ZnSe(111)A/SrZn₂P₂(0001) heterointerface / r2SCAN+rVV10 with HSE06 band edges / Ev(ZnSe) - Ev(SrZn₂P₂) -0.672 eV / Ec(ZnSe) - Ec(SrZn₂P₂) 0.224 eV
CaHCl(001)/GaSe(0001) (P6₃/mmc) heterointerface / r2SCAN+rVV10 with HSE06 band edges / Ev(CaHCl) - Ev(GaSe) -1.85 eV / Ec(CaHCl) - Ec(GaSe) 1.28 eV